Computed values

[ωB97M-V/SMD//B3LYP-D4] Ge(GeH3)(SiH3)2–H molecule in an aqueous medium, prior to attack on the bond marked by the dash: Wiberg bond order between the central Ge and the leaving H = 0.96, IAO-derived charge of the germanium center = -0.08 e, IAO partial charge of the leaving hydrogen atom = -0.06 e, highest occupied orbital eigenvalue εH = -9.432 eV, LUMO energy level (E_LUMO, potentially a diffuse state) = 1.057 eV